First-principles data

Ca2YMoO6 (calcium yttrium molybdenum oxide) (space group P2_1/c)
functional: r²SCAN+U
bulk over shear modulus: 2.04
longitudinal sound speed: 7.31 km/s
transverse sound speed: 3.98 km/s
mean sound speed: 4.44 km/s
Debye temperature: 563 K
minimum lattice thermal conductivity: 1.5 W/(m K)

NaAgCu2F8 (sodium silver copper fluoride) (space group I-4)
functional: r²SCAN+U
electrons per atom (filled shells, Ag 4d): 9.3
band centre from the valence band top (filled shells, Ag 4d): -2.08 eV
electrons per atom (filled shells, Cu 3d): 9.0
band centre from the valence band top (filled shells, Cu 3d): -3.67 eV
electrons per atom (filled shells, F 2p): 5.6
band centre from the valence band top (filled shells, F 2p): -2.89 eV

ScRh4ZnGa2 intermetallic (space group P4/mmm)
functional: r²SCAN
resistivity times mean free path along worst axis: 25.0 ×10⁻¹⁶ Ω m²

Ba3In3Ga intermetallic (space group C2/m)
functional: r²SCAN
nearest neighbours (In–Ga): 2.82 Å
nearest neighbours (In–In): 3.15 Å
nearest neighbours (Ba–Ga): 3.53 Å
nearest neighbours (Ba–In): 3.60 Å

RbFePaO5 (rubidium iron protactinium oxide) (space group C2/c)
functional: r²SCAN+U
energy above hull: 162 meV/atom
density: 5.46 g/cm³
formation energy with spin-orbit coupling: -2.541 eV/atom

CaBe2Ge2-type ThCo2P2
functional: r²SCAN
largest spin moment within a sphere: 0.91 μB

La2Ni3RhGe4 (lanthanum nickel rhodium germanide) (space group P-4m2)
functional: r²SCAN
field gradient Vzz (La): 2.26 ×10²¹ V/m²
field gradient's asymmetry (La): 0.84
quadrupole coupling size (La): 11.3 MHz
highest NQR line (La): 2.24 MHz
field gradient Vzz (Rh): -2.55 ×10²¹ V/m²
field gradient's asymmetry (Rh): 0.00

Ba2YNpS6 (space group P21/c)
functional: r²SCAN+rVV10
volume: 27 Å³ per atom

IrCu5Ga2 intermetallic (space group Pbam)
functional: r²SCAN
plasma frequency: 4.46 eV
rms Fermi velocity: 5.56 ×10⁵ m/s
resistivity times mean free path: 15.0 ×10⁻¹⁶ Ω m²
lowest plasma frequency: 3.80 eV
highest plasma frequency: 5.46 eV
resistivity times mean free path along best axis: 10.7 ×10⁻¹⁶ Ω m²

KRhHF6 (space group P1)
functional: r²SCAN
field gradient Vzz (H): 1.03 ×10²¹ V/m²
field gradient's asymmetry (H): 0.11
quadrupole coupling size (H): 0.071 MHz
highest NQR line (H): 0.055 MHz

Y6RhIn2 intermetallic (space group P-62m)
functional: r²SCAN
electrons per atom (filled shells, In 5p): 2.6
band centre from the Fermi level (filled shells, In 5p): -1.53 eV

Cu3SiS4 (space group Pmn2_1)
functional: r²SCAN
reflectance (450 nm): 19 %
reflectance (550 nm): 16 %
reflectance (633 nm): 14 %
reflectance (650 nm): 13 %